Computed values

formula, space group, theory, result
cubic La3AsTe3, "P213, No. 198", r2SCAN+rVV10, net magnetization 0.00 μ_B/atom
tetragonal Bi2ZnO6, "P42/mnm, No. 136", DFT (r2SCAN), shear modulus μ 60 GPa; Young modulus 159 GPa
orthorhombic LaDyO3, "Pnma, No. 62", "a learned potential, on slabs that it relaxed and DFT didn't", "mean surface energy γ of the equilibrium morphology (slabs relaxed by ML force field, not by DFT) 1.26 J m-2; fractional contribution of the dominant facet family to the Wulff surface area, using MLFF-relaxed rather than DFT-relaxed slabs 53 %; flatness of the Wulff polyhedron based on surface slabs relaxed only with a machine-learned force field 1.03; Wulff shape elongation (MLIP-relaxed slabs, no DFT relaxation) 1.01; equilibrium morphology sphericity (slabs optimised by ML potential, not by DFT) 0.94"
monoclinic LiGdZn2N16H32Cl8, "P2/m, No. 10", r2SCAN+rVV10, V/N 9.6 Å3/atom
SbAsOSeS, P21, r2SCAN+D4, net magnetization 0.00 μ_B/atom
tetragonal NiThN2, "I4/mcm, No. 140", DFT (r2SCAN), compression modulus 189 GPa
Be7Si7B2As16, P-4, hybrid DFT (HSE06), heat of formation -0.23 eV/atom
monoclinic CsMgScSe2S, "P21/m, No. 11", r2SCAN+rVV10, heat of formation -1.76 eV/atom
Cu3Cd2In3Si4S16, P-4, DFT (r2SCAN), net magnetization 0.00 μ_B/atom
Cd11Zn4InPTe15, Cm, HSEsol, heat of formation -0.51 eV/atom
trigonal Ca2Hf7O16(2-1-12) slab, "P-31m, No. 162", DFT (r2SCAN), γ_surf 1.01 J m-2
tetragonal Ti3SnO8, "P-4m2, No. 115", DFT (r2SCAN), shear modulus μ 57 GPa; Young modulus 155 GPa
trigonal MnCoAs2, "P-3m1, No. 164", DFT (r2SCAN), shear modulus μ 61 GPa; Young modulus 154 GPa
triclinic W3Cl2F14, "P-1, No. 2", r2SCAN+rVV10, density ρ 4.67 g/cc; ΔE vs. competing phases 36 meV/atom; cohesive energy per atom 4.70 eV/atom
trigonal Ag2HfTeO6, "P-31c, No. 163", DFT (r2SCAN), net magnetization 0.00 μ_B/atom
monoclinic Cs4Li4Cu2Ga2Se5S3, "C2, No. 5", DD-RSH-CAM with spin-orbit coupling, offset of the lowest direct gap above the band gap calculated with DD-RSH-CAM 0.00 eV